Calculated properties

When an N dangling bond (backed by two Si) with S in place of the N near the interface of nitrided SiO2 on Si(110) (0.2 Å deep in Si, measured from interface 2) is calculated with HISS (remark: one site in one model; shallow levels aren't counted), the q for all E_F within the Si band gap is 0.00 e.